Simulation summary

We ran DFT (r2SCAN) on La2FeZnO6 in #148 and found that its average DOS within approximately ±0.2 eV of the Fermi level is 0.144 states/eV per atom, its spin polarisation near the Fermi level is 100 % and its highest spin magnetic moment among all atomic sites is 3.524 μ_B.

We ran DFT-PBEsol on Ti3NbCu2 in #123 and found that its average DOS within approximately ±0.2 eV of the Fermi level is 1.476 states/eV per atom, its single-crystal elastic constant C11 is 148.0 GPa, its single-crystal elastic constant C12 is 152.6 GPa, its single-crystal elastic constant C13 is 129.9 GPa, its single-crystal elastic constant C33 is 134.6 GPa and its single-crystal elastic constant C44 is 61.68 GPa.

We ran DFT-PBEsol on Li2CaAg2P2 in R-3m (-2.4% biaxial strain in the (10-10) plane, other dimensions held) and found that its average DOS within approximately ±0.2 eV of the Fermi level is 0.134 states/eV per atom, its strain energy per atom is 9.710 meV/atom and its mean in-plane stress σ∥ (positive = tensile) is -3.883 GPa.

When W2MoRh in #166 is calculated with DFT-PBEsol, the average DOS within approximately ±0.2 eV of the Fermi level is 1.117 states/eV per atom and the mean magnitude of the group velocity on the Fermi surface is 3.860 10⁵ m/s.

We ran rev-vdW-DF2 on HfNiGa in #189 (+3% biaxial strain in the (0001) plane) and found that its average DOS within approximately ±0.2 eV of the Fermi level is 0.480 states/eV per atom.

We ran optB88-vdW on NbS in P-6m2 and found that its average DOS within approximately ±0.2 eV of the Fermi level is 0.651 states/eV per atom and its mean magnitude of the group velocity on the Fermi surface is 5.439 10⁵ m/s.

We ran hybrid DFT (HSE06) on Au3Li7 in #12 and found that its average DOS within approximately ±0.2 eV of the Fermi level is 0.286 states/eV per atom.

When Pb3Ni2S5 in #65 is calculated with BEEF-vdW, the average DOS within approximately ±0.2 eV of the Fermi level is 0.610 states/eV per atom.

We ran DFT-PBEsol on Ti2VSi3 in #38 (+0.5% biaxial strain in the (010) plane) and found that its average DOS within approximately ±0.2 eV of the Fermi level is 0.650 states/eV per atom, its strain energy per atom is 0.459 meV/atom and its mean in-plane stress σ∥ (positive = tensile) is 1.081 GPa.

When Ga5As2Sb3 in R3m (+1.5% biaxial strain in the (0001) plane) is calculated with r²SCAN+D3(BJ), the average DOS within approximately ±0.2 eV of the Fermi level is 0.029 states/eV per atom.

We ran r²SCAN+SOC on SrMg2Pt in #63 and found that its average DOS within approximately ±0.2 eV of the Fermi level is 0.526 states/eV per atom.

When Fe3Au5CoNi in Pm (on the lattice of Fe3Pt5CoNi) is calculated with DFT-PBEsol, the average DOS within approximately ±0.2 eV of the Fermi level is 0.919 states/eV per atom, the spin polarisation near the Fermi level is -70.85 % and the highest spin magnetic moment among all atomic sites is 2.756 μ_B.

We ran DFT (r2SCAN) on Li3O2 in #166 and found that its average DOS within approximately ±0.2 eV of the Fermi level is 0.565 states/eV per atom.

When TaSe2 in Fmm2 (+1% biaxial strain in the (010) plane) is calculated with r²SCAN+D3(BJ), the average DOS within approximately ±0.2 eV of the Fermi level is 0.786 states/eV per atom, the mean magnitude of the group velocity on the Fermi surface is 2.670 10⁵ m/s, the strain energy per atom is 3.064 meV/atom and the mean in-plane stress σ∥ (positive = tensile) is 2.145 GPa.

When TiTa4Fe5 in P4/mmm (-2.4% biaxial strain in the (001) plane) is calculated with DFT (r2SCAN), the average DOS within approximately ±0.2 eV of the Fermi level is 0.606 states/eV per atom, the spin polarisation near the Fermi level is 63.49 % and the highest spin magnetic moment among all atomic sites is 1.418 μ_B.

We ran DFT-PBEsol on Zr3Ti3N in #1 (at 1.5 GPa) and found that its average DOS within approximately ±0.2 eV of the Fermi level is 1.092 states/eV per atom.

We ran DFT-PBEsol on RhLi7 in Fm-3m and found that its average DOS within approximately ±0.2 eV of the Fermi level is 0.401 states/eV per atom.

When UCoGa5 in #123 (+3% uniaxial strain along [001]) is calculated with DFT-PBEsol, the average DOS within approximately ±0.2 eV of the Fermi level is 0.743 states/eV per atom, the strain energy per atom is 8.229 meV/atom and the stress along the uniaxial loading direction (positive for tension) is 5.083 GPa.

We ran mBEEF on Y2ZrC3 in P-3m1 (on the lattice of Y2ZrN3) and found that its average DOS within approximately ±0.2 eV of the Fermi level is 0.548 states/eV per atom.

When HfVN2 in #59 is calculated with AM05 (remark: not the ground state; doubtful), the average DOS within approximately ±0.2 eV of the Fermi level is 0.617 states/eV per atom.

We ran mTASK on Pt2ZnGe2 in #164 (at 4 GPa) and found that its average DOS within approximately ±0.2 eV of the Fermi level is 0.352 states/eV per atom.

When cubic Pt3Al (-2% biaxial strain in the (111) plane) is calculated with hybrid DFT (HSE06), the average DOS within approximately ±0.2 eV of the Fermi level is 0.474 states/eV per atom and the mean magnitude of the group velocity on the Fermi surface is 5.484 10⁵ m/s.

When Pt5Au in P4/mmm is calculated with r²SCAN+rVV10, the average DOS within approximately ±0.2 eV of the Fermi level is 1.373 states/eV per atom.

When TaNb7 in Immm (on the lattice of TaMo7) is calculated with hybrid DFT (HSE06), the average DOS within approximately ±0.2 eV of the Fermi level is 1.073 states/eV per atom.

We ran MS2 on bcc Si in Im-3m and found that its average DOS within approximately ±0.2 eV of the Fermi level is 0.438 states/eV per atom and its mean magnitude of the group velocity on the Fermi surface is 18.69 10⁵ m/s.

We ran BLYP on In4GaAs3Sb2 in #44 and found that its average DOS within approximately ±0.2 eV of the Fermi level is 0.560 states/eV per atom.

When KCd2Hg2As3 in #166 is calculated with r²SCAN-L, the average DOS within approximately ±0.2 eV of the Fermi level is 0.047 states/eV per atom.

When half-Heusler ErNiSb (+2% biaxial strain in the (110) plane) is calculated with DFT-PBEsol, the average DOS within approximately ±0.2 eV of the Fermi level is 2.650 states/eV per atom, the mean magnitude of the group velocity on the Fermi surface is 0.520 10⁵ m/s, the spin polarisation near the Fermi level is -92.33 %, the highest spin magnetic moment among all atomic sites is 2.648 μ_B, the strain energy per atom is 8.480 meV/atom and the mean in-plane stress σ∥ (positive = tensile) is 3.110 GPa.

When Ni3Cd in #25 is calculated with DFT-PBEsol, the average DOS within approximately ±0.2 eV of the Fermi level is 1.351 states/eV per atom, the mean magnitude of the group velocity on the Fermi surface is 1.932 10⁵ m/s, the spin polarisation near the Fermi level is -50.97 %, the highest spin magnetic moment among all atomic sites is 0.388 μ_B, the magneto-crystalline anisotropy energy per atom (positive values indicate an easy axis) is 0.000 meV/atom and the magnetocrystalline anisotropy energy per unit volume (positive values favor an easy axis) is -0.005 MJ/m³.

When HfAgSi2 in #129 is calculated with MS2, the average DOS within approximately ±0.2 eV of the Fermi level is 0.400 states/eV per atom.

We ran DFT-PBEsol on Al5P4Sb in #160 (+1.5% uniaxial strain along [0001], other dimensions held) and found that its average DOS within approximately ±0.2 eV of the Fermi level is 0.065 states/eV per atom, its strain energy per atom is 2.222 meV/atom and its stress along the uniaxial loading direction (positive for tension) is 2.214 GPa.

We ran DFT (r2SCAN) on PuAsTe in P4/nmm and found that its average DOS within approximately ±0.2 eV of the Fermi level is 0.851 states/eV per atom, its spin polarisation near the Fermi level is 74.44 % and its highest spin magnetic moment among all atomic sites is 4.899 μ_B.